Computed values

r²SCAN on HSE06 geometries gives the $\mathrm{C_{O}}$–$\mathrm{F_{O}}$ complex in baddeleyite-type HfO$_2$ (charge 0, spin 1/2, on the O site with 4 Hf at a mean 2.20 Å and the O site with 3 Hf at a mean 2.08 Å, about C1 symmetry, nucleus: O with 4 Hf at 2.13 to 2.27 Å, 2.75 Å from the atom with the most spin) (remark: this charge is never the stable one; in a test radical the isotropic part was over 25% off the all-electron value) a ¹⁷O isotropic hyperfine coupling constant of -15.4 MHz and a ¹⁷O anisotropic hfi parameter (A∥ − a)/2 of -6.27 MHz.
ωB97M-V/SMD//B3LYP-D4 with no outer waters predicts that the [In(C$_4$H$_5$O$_6$)(H$_2$O)$_5$]²⁺ complex in water (octahedral, singlet, ligand bound by 1 carboxyl O, protonated at alcohol O ×2 and carboxyl O; ligand, in any protonation state: L-tartrate) has a Wiberg bond order of the In–O(carboxyl) bond of 0.39, a smallest In–O(water) Wiberg bond index (WBI) of 0.31 and a largest Wiberg index between indium and any aqua ligand of 0.33.
rev-vdW-DF2 predicts that decomposition of adsorbed CFCO to adsorbed CF and adsorbed CO on the Ru(0001) surface (remark: not checked against measurements) has a reaction energy relative to isolated adsorbed species, without coadsorbate interactions of -1.30 eV.
PBE0-D3(BJ) gives the gas-phase reaction SrCl2 → SrCl + Cl a Sr-L bond length in the reactant (L = leaving ligand, bound through Cl) of 2.598 Å, a total bond order to the leaving ligand (Wiberg-Mayer analysis) of 0.32, a relaxed stretching force constant of the bond being broken of 124 N/m, a net Bader charge on the leaving group in the reactant of -0.83 e and an electronic dissociation energy to frozen fragments of 469 kJ/mol.
LDA + Kubo-Greenwood on PBEsol geometries predicts that Cu$_{80}$P$_{20}$ as a non-crystalline solid (melt-quenched, atoms at rest) (remark: the same calculation in r2SCAN missed its lab check on glasses; a learned potential made the glass) has an electrical resistivity in the T → 0 limit of 141 μΩ-cm.
HSE06-D3(BJ)//r²SCAN+rVV10 predicts that the etch step (*NH)(*O)2SiF + H(g) → (*O)2SiHF + *NH• (H• breaking the Si-N back bond, from the Si side; NH in place of one of the site's O neighbours) on OH-terminated α-cristobalite SiO$_2$(101) (4.9 single silanols/nm²) (1.63 nm² cell) (remark: this method missed its lab check on barriers; semilocal DFT tends to lower or remove radicals' barriers; the saddle may be that of another motion) has a ΔE‡ relative to the adsorbed state of 1.74 eV, a transition-state energy relative to the separated reactants of 1.70 eV and a highest overall barrier between any state and a later state on the energy profile of 1.74 eV.
r2SCAN predicts that an O atom (bonded to 1 In and 3 Zn; 3.48 Å from the defect) at interstitial H (charge +1; as a hydroxyl; nearest metals Zn at 2.4 Å, In at 2.6 Å, In at 2.7 Å, Zn at 2.9 Å and Zn at 3.0 Å) in a-InGaZnO$_4$ cooled at a rate of 3 × 10¹² K/s (remark: not checked against measurements; a learned potential made the glass; without the cell's charged background, about 0.2 eV higher per unit of positive charge; with the core hole its sign may differ) has an initial-state ΔBE(O 1s) vs. the O mean in the defect-free film of -0.32 eV and a defect-induced initial-state shift in the O 1s binding energy of the same atom of 0.06 eV.
HSE06 on r²SCAN geometries predicts that an O atom (bonded to 2 In and 1 Ga; 3.09 Å from the defect) at an O vacancy holding one H (charge -1; as H on metal; the missing O was bonded to 2 In and 1 Ga; nearest metals Ga at 1.7 Å, In at 2.3 Å, In at 2.4 Å, Ga at 3.1 Å and In at 3.2 Å) in In-Ga-O in the amorphous phase (In:Ga at. ratio 1:1) (remark: such values missed their lab check; a learned potential made the glass; metals trap two of the electrons, and in HSE06 such forms are almost never as stable as charge +1) has an electric quadrupole coupling constant C_Q of the O-17 nucleus of 5.25 MHz.
PBEsol ΔSCF on r²SCAN+rVV10 geometries predicts that a surface Co atom (bonded to 7 Si, and to Si of the adsorbate; 0.5 Å below the adsorbate-free surface's top heavy atom; one of 2 alike) beside reacted trisilylamine (split into H7NSi3 (on Co and Si), H (on Co) and H (on Co and Si)) on bare CoSi2(111), ending in a Si-Co-Si trilayer (coverage 0.91 per nm²) (remark: its lab check passed, but had no case like this; its calibration, in a metal, may not carry over; other products may be lower) has a Co 2p3/2 core-level binding energy relative to E$_F$ (calibrated against one experimental peak) of 778.88 eV.
rev-vdW-DF2//r²SCAN+rVV10 predicts that the reaction C6H6 → C6H5* + H* (by C-H scission, with the H going to the surface's N) on bare TiN(100) (1.16 nm² cell) (remark: r2SCAN+rVV10 missed its lab check on barriers; its electronic state is in doubt) has a ΔE‡ (from the adsorbed state) of 1.54 eV and a transition-state energy relative to the separated reactants of 0.90 eV.
rev-vdW-DF2//r²SCAN+rVV10 predicts that the reaction GeH2* → GeH* + H* (decomposition of an adsorbed fragment; the group's H moves to a surface Ge atom that is bonded to its site) bridging neighbouring atoms of two dimers in one row (Si and Si) on otherwise clean Si0.5Ge0.5(001)-2×1, strained to the lattice of Si (−2.0%) (2.36 nm² cell) (remark: not checked against measurements; a state with two lone dangling bonds may have a lower, spin-polarized form; one random arrangement of the alloy; other bonds change too) has a reaction energy of -0.23 eV.
ωB97M-V//ωB97X-D3(BJ) predicts that the gas-phase dissociative ionization e⁻ + RuCp(allyl) → RuCp + allyl⁺ + 2 e⁻ (remark: not checked against measurements) has a thermochemical reaction threshold ΔE(0 K) of 11.80 eV.
rev-vdW-DF2 gives an antiparallel bilayer of PtSe2 in AbC AcB stacking (at -2% biaxial strain, sites lettered from the bottom, anions in capitals) (remark: not checked against measurements) a potential step (top vacuum minus bottom vacuum) of 81.0 mV, a rigid-layer shear mode frequency of 17.5 1/cm, an ω$_{LBM}$ (rigid layers) of 25.7 1/cm and a difference in mean electrostatic potential at the atomic sites (upper layer minus lower) of 68.8 mV.
r²SCAN+rVV10 predicts that an adsorbed copper cluster of 4 atoms on clean GaAs(110) (lowest flat-lying form) (remark: an atom lies within the surface; the flat form isn't level) has a shortest Cu-Cu distance in the cluster of 2.41 Å, a shortest distance to a surface Ga atom of 2.38 Å, a cluster charge by Bader (QTAIM) partitioning of 0.39 e, a net Hirshfeld spin moment of the cluster of 0.0 μB and a binding energy of the cluster to the surface, relative to the free cluster in the same frozen geometry (positive if bound) of 7.67 eV.
PBEsol ΔSCF on HSE06 geometries gives an O atom (bonded to 1 Si at 1.66 Å and 2 Al at 1.90 to 1.92 Å; 2.4 Å from the defect's centre; 0.2 Å into the amorphous SiO2 from the interface) at an O vacancy (charge 0; 1.2 Å into the amorphous Al2O3 from the interface) in a stack of amorphous Al$_2$O$_3$ on an amorphous SiO$_2$ substrate (remark: atoms' shifts narrowly missed their lab check; one small model of the interface) an O 1s core-level shift relative to the same atom in the defect-free structure of -0.01 eV, an initial-state term of ΔE$_B$(O 1s) relative to the same atom in the defect-free model of 0.21 eV and a screening part of the defect-induced O 1s core-level shift (same atom, with vs. without the defect) of -0.22 eV.
rev-vdW-DF2//r²SCAN+rVV10 predicts that the reaction Zr* + 4 F* + HCl(g) → Zr vacancy + ZrF3Cl(g) + HF(g) at a top Zr atom (originally bonded to 6 F) on (100)-oriented β-ZrF$_4$ surface (1.54 nm² cell) (remark: r2SCAN+rVV10 missed its lab check on which materials etch) has an overall reaction energy, normalized per atom removed of 2.79 eV.